DFT results

Q: What does PET-OMat-S (machine-learned potential) give for FeNi5 in P-6m2?
A: The wavenumber of the lowest-lying optical phonon at the Brillouin zone centre (negative if imaginary) is 69.26 cm-1.